DFT results

Within DFT (LDA), the (11-20) surface of InAlPAs (R3m) (10.2 Å film) is found to have a conduction band minimum below the vacuum level of 4.48 eV. Within DFT (PBEsol), SnSiSe4 (#14) is found to have a D_calc of 5.542 g/cc, an average nearest-neighbour interatomic distance of 2.506 angstrom, a lattice parameter a of 6.174 angstrom, a lattice parameter b of 6.941 angstrom, a unit-cell parameter c of 6.478 angstrom and a ∠(a, c) of the conventional cell of 92.97 degrees.